Compound; Case; Method; Remark; Result
gaseous SnMe(NH2); name: amido(methyl)tin; binary-encounter-Bethe (BEB) theory on Hartree-Fock orbitals with an ωB97M-V threshold; not checked against measurements; "total electron-impact ionization cross section at 10 eV 0.512 Å²; total electron-impact ionization cross section at 12 eV 1.26 Å²; total electron-impact ionization cross section at 15 eV 2.57 Å²; total electron-impact ionization cross section at 20 eV 4.89 Å²; total electron-impact ionization cross section at 30 eV 7.82 Å²; total electron-impact ionization cross section at 50 eV 9.84 Å²"
the reaction SiBr2I* → SiBr2* + I* on Si-terminated C54-TiSi2(111); -; optB88-vdW//rev-vdW-DF2; the same calculation in rev-vdW-DF2 missed its lab check; ETS − EIS, with the adsorbed reactant as initial state 0.08 eV
barium-doped tetragonal ZrO2 (space group P42/nmc) with Ba on 3.12% of its cation sites and compensating vacancies on 1.56% of its O sites; coherent with the (111) plane of the polar phase at +1% biaxial strain, in its own most stable orientation, one SQS supercell (Zr31BaO63); LDA; "the same calculation in r2SCAN+rVV10 missed its lab check; the tetragonal cell is distorted, and is tetragonal only on average"; energy relative to the polar orthorhombic Pca2_1 film 5.3 meV per formula unit
Al occupying a single Ti vacancy 4.0 Å below the Al3Ti(110) surface with Al termination; -; r2SCAN+rVV10 on rescaled rev-vdW-DF2 geometries; the same calculation in rev-vdW-DF2 missed its lab check on pure metals; E_sub (Al replacing Ti, solid Al and Ti as references) 1.84 eV
α-cristobalite SiO2(101) slab terminated by 4.9 single Si–OH groups per nm² of surface; "etch step (*O)2SiF2 + CHF3(g) → (*O)SiF3 + *OCHF2 (CHF3 breaking the Si-O back bond; once the site has reacted with 1 HF), 1.63 nm² supercell"; HSE06-D3(BJ)//r2SCAN+rVV10 with a ωB97M-V cluster correction; not checked against measurements; "pre-reaction adsorption energy (negative = favorable) -0.25 eV; relative energy of the product (separated reactants = 0) 0.06 eV"
isolated neutral P–Re atom pair; spin treatment: unrestricted, state: lowest found; scalar-relativistic MP2; unlike r2SCAN's; "net number of unpaired electrons at 0.7 Å 0.00; net number of unpaired electrons at 0.8 Å 0.00; net number of unpaired electrons at 1.4 Å 2; net number of unpaired electrons at 1.5 Å 2; net number of unpaired electrons at 1.6 Å 2; net number of unpaired electrons at 2 Å 0.00"
a-InGaZnO4 model prepared by cooling at 270 K/ps; "Ga atom (bonded to 5 O; to 4 O without the defect; 3.85 Å from the defect) at an O vacancy (charge +2; the missing O was bonded to 2 In and 2 Zn; nearest metals Zn at 1.6 Å, Zn at 1.9 Å, In at 2.5 Å, In at 2.6 Å and Ga at 3.0 Å)"; r²SCAN; "such values missed their lab check; a learned potential made the glass; includes a lasting rearrangement of the glass"; "⁷¹Ga NMR quadrupolar coupling parameter C_Q -26.0 MHz; asymmetry parameter η of the electric field gradient tensor 0.24"
a-In–Ga–Zn–O with cation ratio In:Ga:Zn = 10:1:1; "In atom (bonded to 6 O; 2.51 Å from the defect) at interstitial H (charge +1; as a hydroxyl; nearest metals Zn at 2.2 Å, In at 2.5 Å, In at 2.6 Å, In at 2.7 Å and In at 2.9 Å)"; r²SCAN; "such values missed their lab check, which had only other elements; a learned potential made the glass"; "¹¹⁵In NMR quadrupolar coupling parameter C_Q 69 MHz; asymmetry parameter η of the electric field gradient tensor 0.80"
unpassivated, adsorbate-free Si(001) surface, 2×1; "reaction Sb (second layer) + Si (top layer) → Sb (top layer) + Si (second layer) (direct exchange between the top two layers; the two bonded atoms swap places directly, with no adatom or vacancy to help), surface cell area 2.36 nm²"; transition-state theory on rev-vdW-DF2//r2SCAN+rVV10; "not checked against measurements; a bare dimer is flat rather than buckled in some state; its electronic state is in doubt"; "log10(k/s⁻¹) at 400 °C 8.0; log10(k/s⁻¹) at 600 °C 9.2; log10(k/s⁻¹) at 800 °C 10.0; log10(k/s⁻¹) at 1000 °C 10.5"
isolated neutral Na–Pt atom pair; collision: head-on, energy: CM frame, electronic state: lowest found; scalar-relativistic CCSD(T); "not checked against measurements; lacks spin-orbit coupling, which matters here"; "internuclear separation at closest approach for E = 1 eV 1.833 Å; internuclear separation at closest approach for E = 3 eV 1.707 Å; internuclear separation at closest approach for E = 10 eV 1.488 Å; internuclear separation at closest approach for E = 30 eV 1.262 Å; internuclear separation at closest approach for E = 100 eV 1.000 Å"
decomposition of surface-bound BHN(CH3)2 to surface-bound BN(CH3)2 and hydrogen adatom on Mo(321); -; RPBE//rev-vdW-DF2; not checked against measurements; ΔrE for separately adsorbed species -0.44 eV
rock-salt GaN co-doped with 8.33 at.% Mg and 4.17 at.% Nb (cation basis); 0 GPa, Ga42Mg4Nb2N48 quasirandom supercell, single configuration; r2SCAN+rVV10; the same calculation in HSE06 missed its lab check; theoretical band-gap energy (counting any defect levels) 1.68 eV
gas-phase reaction AlBr3(NMe3) → AlBr3 + NMe3; -; a collision-limit estimate on ωB97M-V//PBE0-D3(BJ); not checked against measurements; "maximum possible log10 k∞ at 200 °C, k∞ in s⁻¹ -0.6; maximum possible log10 k∞ at 300 °C, k∞ in s⁻¹ 2.8; maximum possible log10 k∞ at 400 °C, k∞ in s⁻¹ 5.2"
a-In–Ga–Zn–O with cation ratio In:Ga:Zn = 2:2:1; O atom (bonded to 3 In and 1 Zn at 1.95 to 2.24 Å), pristine, quenched model 3; r²SCAN; "such values missed their lab check; a learned potential made the glass"; "¹⁷O quadrupole coupling constant (C_Q) -1.91 MHz; asymmetry parameter η of the electric field gradient tensor 0.38"
gas-phase ligand-exchange reaction MoO2F2 + AlH3 → MoH(O)2F + AlH2F; -; r2SCAN-D4//ωB97X-D3(BJ); not checked against measurements; singlet TS enthalpy at 298 K with respect to the isolated reactants (step 2 of 2) -93.1 kJ mol⁻¹
Gd-doped wurtzite Ga0.75Sc0.25N with Gd on 12.5% of cation sites; 0 GPa, Ga30Sc12Gd6N48 quasirandom supercell, single configuration; GGA-PBEsol; the same calculation in r2SCAN+rVV10 missed its lab check; "ε∞ perpendicular to c 6.49; high-frequency relative permittivity ε∞ along c 6.73"